DFT results

Ga2Al3As5 [I-4m2], +1.6% biaxial strain in the (001) plane | revPBE+D3(BJ) | harmonic mean of the directional hole effective masses 0.196 m_0 | E_strained − E_unstrained 3.934 meV per atom | ⟨σ∥⟩ (tension positive) 1.728 GPa
cubic diamond (C), at 8 GPa | DFT-PBEsol | calculated smallest valence-to-conduction band gap at the same k-point 5.620 eV [experiment: C (diamond, Fd-3m) at ambient pressure: smallest direct gap = 7.5 eV (approximate)]
InBiPBr, sheet, +4% biaxial strain in its plane | DFT (LDA) | wavenumber of the lowest-lying optical phonon at the Brillouin zone centre (negative if imaginary) 59.31 1/cm
Pt3NiGe2Si2 [Pm], +2.4% uniaxial strain along [010] | DFT-PBE | volume per atom 15.5 Å³/atom
AlCl3, two-dimensional crystal | PBE0@PBE | ionisation energy 9.29 eV
TaSiC2 [#25] | DFT (LDA) | electronic density of states near the Fermi level (within about 0.2 eV) 0.378 states/eV per atom | average Fermi velocity 3.728 10⁵ m/s
alpha-AlF3 | HSE06@PBE | calculated E_gap 10.49 eV [experiment: band gap = 11.0 eV (approximate value)]
CdAl2CSi [#156], at 3 GPa | DFT-PBE | electronic density of states near the Fermi level (within about 0.2 eV) 0.344 states/eV per atom